Computed values

GGA-PBE run on MgCdIn4O8 in F-43m, cubic, uniaxially strained by -3% along [110] (remark: doubtful) finished: harmonic mean of the directional hole effective masses = 2.882 m₀
PBE+D3(BJ) run on zinc-blende ZnSe in F-43m, cubic finished: average electronic part of the relative permittivity = 7.230, long-wavelength refractive index n∞ averaged over polarisation directions = 2.689, ne − no = 0.000 [experiment: electronic permittivity = 6.1 (300 K), refractive index = 2.62 (average index)]